DFT results

With r²SCAN, we obtain for La4PtNi2Pd (space group Pmm2) a calculated band-gap energy of 0.00 eV. Calculations on the (110) surface of AuLa$_3$S$_6$ (space group #2) (slab thickness = 3.6 Å) with r²SCAN yield a calculated band-gap energy of 1.23 eV. With HISS, we obtain for Cu$_4$AgNi (space group #164) a calculated band-gap energy of 0.00 eV. With HSE06, we obtain for the (010) surface of SnPt$_2$SrAs (space group #11) (slab thickness = 8.9 Å) a calculated band-gap energy of 0.00 eV. Calculations on InSiO3 (space group P-31m) with LDA yield a calculated band-gap energy of 2.82 eV. With r²SCAN, we obtain for the (001) surface of Au3Ag4Sn2 (space group C2/m) (16.7 Å film) a calculated band-gap energy of 0.00 eV. With vdW-DF3-opt2, we obtain for Ta$_{15}$Ba$_2$O$_{32}$ (space group #148) a calculated band-gap energy of 0.00 eV. With optPBE-vdW, we obtain for the (010) surface of Au$_3$Y$_2$La$_3$ (space group #71) (slab thickness = 8.0 Å) a calculated band-gap energy of 0.00 eV. With mBEEF, we obtain for AuAgCs$_2$Cl$_2$Br$_4$ (space group #139) a calculated band-gap energy of 1.04 eV. With r²SCAN, we obtain for InCs$_2$Br$_2$Cl$_3$ (space group #42) a calculated band-gap energy of 3.55 eV. Calculations on FeLaSrBaO$_6$ (space group #216) with HSE06 (remark: not the ground state; doubtful: two programs disagree under PBEsol) yield a calculated band-gap energy of 2.07 eV. Calculations on Be$_3$Li$_6$SiGe$_2$ (space group #44) with HSE06 yield a calculated band-gap energy of 0.63 eV. Calculations on a (11-20) film of ScInAl (about 14 Å thick, with Ga for the outermost Al) with HSE06 yield a calculated band-gap energy of 0.00 eV. Calculations on Ni$_3$CoTi$_4$Si$_4$ (space group #6) with OFR2 yield a calculated band-gap energy of 0.00 eV. With HSE06, we obtain for the (100) surface of VPd7 (space group I4/mmm) (3.9 Å film) a calculated band-gap energy of 0.00 eV. Calculations on a slab cut parallel to the (110) plane of In$_2$Ir (~9 Å thick, outermost In replaced by Zn) with HSE06 yield a calculated band-gap energy of 0.00 eV.